DFT results

SrCa$_{2}$V$_{2}$O$_{8}$ [C2/m, monoclinic] | r²SCAN (remark: doubtful: the cell and its end members may not have kept one structure) | energy of mixing from Ca3V2O8 and Sr3V2O8 in the C2/m structure -0.083 meV/atom